Relaxed structures from a DFT study of the gas-phase oxidative addition Ir(EtCp) + Cl2 → Ir(EtCp)Cl2

They can include metastable forms and fragments. Learned potentials proposed many of the starting structures.

A free molecule (7 C, 2 Cl, 9 H and 1 Ir atoms, singlet), relaxed in ωB97X-D3(BJ):
19
pbc="F F F"
Ir -1.076 -0.992 -0.575
C -0.251 2.123 1.223
H 0.149 2.782 0.437
H -1.285 1.859 0.953
H -0.273 2.701 2.159
C 0.605 0.87 1.396
H 1.65 1.144 1.622
H 0.247 0.275 2.251
C 0.63 -0.025 0.191
C 0.848 -1.462 0.22
H 0.985 -2.062 1.119
C 0.746 -1.951 -1.109
H 0.803 -2.994 -1.419
C 0.489 -0.815 -1.979
H 0.327 -0.865 -3.056
C 0.472 0.37 -1.186
H 0.265 1.376 -1.545
Cl -2.406 -2.583 0.368
Cl -2.925 0.249 -1.071

The reactants' complex (7 C, 2 Cl, 9 H and 1 Ir atoms, triplet), relaxed in ωB97X-D3(BJ):
19
pbc="F F F"
Ir -0.232 -1.724 -1.569
C -2.481 0.511 0.395
H -2.898 -0.288 -0.238
H -2.307 0.091 1.398
H -3.235 1.307 0.495
C -1.191 1.057 -0.213
H -0.782 1.857 0.431
H -1.4 1.52 -1.19
C -0.115 0.023 -0.401
C 0.236 -1.043 0.514
H -0.314 -1.326 1.41
C 1.443 -1.651 0.046
H 1.936 -2.509 0.503
C 1.879 -0.975 -1.13
H 2.776 -1.201 -1.703
C 0.923 0.055 -1.427
H 1.008 0.806 -2.213
Cl 2.834 2.49 2.924
Cl 1.921 1.001 1.968
